Computed values

Q: What does r2SCAN with HSE06 band edges give for Cr on Zn's site in YZn3N3 (space group P63/mmc) (site 4f at 1/3 2/3 0.63)?
A: The unpaired-spin count for q = +3 is 1, the unpaired-spin count for q = +2 is 2, the unpaired-spin count for q = +1 is 3 and the unpaired-spin count for q = 0 is 4.

Task: estimate the r2SCAN+rVV10 with HSE06 band edges result for Te on Si's site in Cu2SiTe3 (space group Cc) (in the growth that favours it most) (remark: further charges may be stable).
Answer: formation energy at the VBM for charge state 0 1.59 eV, formation energy at the VBM for charge state -1 2.12 eV and formation energy at the VBM for charge state -2 3.08 eV

Task: estimate the r2SCAN meta-GGA result for the (10-11) surface of EuBN2 (space group R-3c, no. 167) (a half-occupied layer of N termination above BN, Eu, EuBN2, Eu, BN, 2 N and BN).
Answer: work function φ 4.30 eV

Q: What does r2SCAN meta-GGA give for a random alloy of Ga0.9In0.1TaO4 (space group P2/c)?
A: The ⟨d_NN(Ga–O)⟩ is 1.99 Å and the ⟨d_NN(In–O)⟩ is 2.13 Å.

Q: What does HSE06 hybrid DFT give for F on O's site in Pb2B2O5 (space group P1) (site 1a at 0.9 0.43 0.41)?
A: The (-1/+1) thermodynamic transition level above the valence band edge is 3.10 eV and the (-1/+1) thermodynamic transition level below the conduction band edge is 0.66 eV.

Q: What does r2SCAN+rVV10 with HSE06 band edges give for interstitial Te in K2Te (space group Fm-3m) (remark: further charges may be stable)?
A: The unpaired-spin count for q = +2 is 0.00, the unpaired-spin count for q = 0 is 0.00, the unpaired-spin count for q = -1 is 1 and the unpaired-spin count for q = -2 is 0.00.

Q: What does r2SCAN+rVV10 with HSE06 band edges give for a vacant selenium site in Ga2TeSe2 (space group I41md, no. 109)?
A: The full width at half maximum of the emission band at room temperature for hole capture at charge -1 is 0.44 eV.

Q: What does r2SCAN+U give for the (110) surface of FeIn(AsO4)2 (space group I-4m2, no. 119) (2 O termination above InAs, from the bulk band edges)?
A: The CBM depth below vacuum is 5.58 eV.